Computed values

formula & system & theory & remark & result \\
\hline
SiO2 (amorphous, OH surface density 4.1/nm²) & etch step (*O)3Si(OH) + H2O(g) → (*O)2Si(OH)2 + *OH (H2O breaking the Si-O back bond, with a neighbouring group of the surface as the proton's relay), surface Si with pre-reaction bonds to O of 1.59, 1.62, 1.64 and 1.65 Å, of which the 1.65 Å one breaks, lateral cell area 1.45 nm² & r²SCAN+rVV10 & one patch of a glass that a learned potential made; one site of one small amorphous model; the surface is metastable, as it has a lower form; charges from the smooth valence density & AIM atomic charge of the reacting Si at the TS geometry 3.23 e \\
slab model of the tetragonal HfO2 (110) surface (P42/nmc, free-standing, 4 cation layers) & indices in the a, b, c = 3.6, 3.6, 5.2 Å setting, adsorbate-free, no symmetry breaking allowed & r²SCAN+rVV10 & not checked against measurements; keeps its phase only while its symmetry is held & ⟨M–O⟩ bond length of 2-coordinated surface O atoms 2.04 Å; avg. Bader charge of surface O (CN = 2) -1.27 e; ⟨M–O⟩ bond length of 3-coordinated surface O atoms 2.12 Å; avg. Bader charge of surface O (CN = 3) -1.33 e \\
amorphous InGaZnO4 (cooled at 3 K/ps) & O atom (bonded to 2 Ga and 1 Zn; 3.16 Å from the defect) at an O vacancy (charge 0; the missing O was bonded to 2 Ga and 1 Zn; nearest metals Zn at 1.4 Å, Ga at 1.6 Å, Ga at 2.6 Å, Ga at 3.2 Å and Zn at 3.5 Å) & LAK on r²SCAN geometries & such values missed their lab check; a learned potential made the glass & nuclear quadrupole coupling constant C_Q of ¹⁷O 4.59 MHz \\
the reaction Mo(CH2CHCH2)Cp(CO)2* + H* → Mo(CH2CHCH2)(CO)2* + CpH* on Mo(110) precovered with 4.6 H per nm² & 1.75 nm² cell & r²SCAN+rVV10//rev-vdW-DF2 & the same calculation in rev-vdW-DF2 missed its lab check on clean surfaces' barriers; a bond is so stretched that an adsorbate may be little more than its pieces; an adsorbed state may be short-lived; the barrier may be far too high, as the path may not begin at the reactant's lowest pose; the barrier may be too low, as DFT didn't follow the whole path; DFT didn't follow the whole path & ΔE‡ from the separately adsorbed reactants 3.18 eV \\
Ru(0001) (clean surface) & reaction Hf(NMe2)4 → Hf(NMe2)3* + NMe2* (Hf(NMe2)4 = tetrakis(dimethylamido)hafnium) at a full inhibitor layer of methoxytrimethylsilane (bound by SiMe3(OMe) → SiC4H11O* + ½ H2; 2.5 per nm²), cell footprint 1.57 nm² & optB88-vdW//r²SCAN+rVV10 & not checked against measurements; from a constrained structure, not a true saddle; the inhibitors move aside, over an unknown barrier & energy of the transition state with respect to the separated reactants 0.47 eV; reaction barrier from the adsorbed state 1.36 eV; ΔE‡ shift of the TS level by the inhibitor (inhibited − uninhibited, best site on each) 3.03 eV \\
tricarbonyl(2,3-dimethylbutadiene)ruthenium adsorbed on Si(100)-(2×1), with one Cl on each dimer atom & coverage 0.85 per nm², intact & RPBE-D3//r²SCAN+rVV10 & not checked against measurements & adsorption energy (negative if bound) -0.47 eV \\
sinoite (Si2N2O) & vacant oxygen site, spin magnetic moments of 0 and 1 μB in charge states +2 and +1, respectively & HISS & one charge is never the lowest (negative U); from an extrapolated curve; such barriers missed their lab check, and real ones can be far lower & classical barrier to electron trapping by the defect in charge state +2, from configuration-coordinate curves 0.91 eV \\